DFT results

* gaseous Ru(Me-amd)2(CO)⁺, doublet, cation of: carbonylbis(N,N'-dimethylacetamidinato)ruthenium: ωB97X-D3(BJ) widest angle at ruthenium between two Ru–N bonds 168 deg